DFT results

With r2SCAN+rVV10, we obtain for the (10-10) surface of Zn4GeTe5 (P3m1) a specific surface energy of 0.55 J/m².
Calculations on the (10-1) face of indium aluminum chloride InAl2Cl7 (C2) with DFT (r2SCAN) yield a specific surface energy of 0.07 J/m².
Calculations on the (21-31) face of Lu2CuAl3 intermetallic (R-3m) with DFT (r2SCAN) yield a specific surface energy of 1.58 J/m².
With DFT (r2SCAN), we obtain for the (0001) surface of ScZr2PS4 (R-3m) a specific surface energy of 0.11 J/m².
With DFT (r2SCAN), we obtain for the (0001) surface of Zr8O3N6 (R-3m) a specific surface energy of 0.11 J/m².
Calculations on the (41-50) face of Y3Pd4 intermetallic (R-3) with DFT (r2SCAN) yield a specific surface energy of 1.28 J/m².
Calculations on the (110) face of cobalt platinum germanide Co5Pt4Ge (P4/m) with DFT (r2SCAN) yield a specific surface energy of 1.91 J/m².
Calculations on the (20-25) face of lead platinum iridium oxide Pb4PtIr3O14 (R-3m) with DFT (r2SCAN) yield a specific surface energy of 1.18 J/m².
Calculations on CaYSi2Te6(210) surface (P21) with r2SCAN+rVV10 (remark: perhaps lowered by a distortion) yield a specific surface energy of 0.38 J/m².
With DFT (r2SCAN), we obtain for the (212) face of LiTa3Os4 intermetallic (I41/amd) a specific surface energy of 3.31 J/m².
Calculations on the (001) face of LuY9Co8Al6 intermetallic (Pm) with DFT (r2SCAN) yield a specific surface energy of 1.15 J/m².
With DFT (r2SCAN), we obtain for the (10-13) face of V2Re intermetallic (P-3m1) a specific surface energy of 3.63 J/m².
With DFT (r2SCAN), we obtain for the (2-1-12) face of scandium titanium germanide Sc4TiGe3 (P-31m) a specific surface energy of 1.48 J/m².
With DFT (r2SCAN), we obtain for the (103) surface of Ti2CuAuSi2 (Pmn21) a specific surface energy of 1.76 J/m².
With DFT (r2SCAN), we obtain for the (10-14) surface of Li3Ta8Ir8Al3Sn5 (R3m) (remark: may be polar) a specific surface energy of 2.31 J/m².
With DFT (r2SCAN), we obtain for TaSiP(001) surface (P4/nmm) a specific surface energy of 1.25 J/m².